Q: What does HSE06 give for WMo3O12 (Pm) (+2% uniaxial strain along [100])?
A: The theoretical direct band gap is 3.936 eV.

Task: estimate the HSE06@PBE result for ordered Cd0.5Zn0.5S (#156).
Answer: theoretical direct band gap 2.285 eV

Task: estimate the GW (G₀W₀@PBE) result for cubic Na2S ((001)-plane biaxial strain: -1.6%).
Answer: theoretical direct band gap 4.240 eV

Task: estimate the vdW-DF-cx result for Ga2AlBN4 (Cm).
Answer: theoretical direct band gap 2.041 eV

Q: What does HSE06@PBE give for GeBi2Sb2Te7 (#164) ((0001)-plane biaxial strain: +2%) (remark: doubtful: the step to a band edge, which was taken from another method's bands, may not hold here)?
A: The theoretical direct band gap is 0.362 eV.

Task: estimate the HSEsol result for ordered Ge0.25Si0.75 (#156).
Answer: theoretical direct band gap 1.361 eV

Q: What does LDA give for 1T-PtS2 (P-3m1) (on the lattice of PtSe2)?
A: The theoretical direct band gap is 0.490 eV.

Task: estimate the PBE0@PBE result for SiGe3N4O2 (#1) (+0.8% uniaxial deformation along [010]).
Answer: theoretical direct band gap 5.305 eV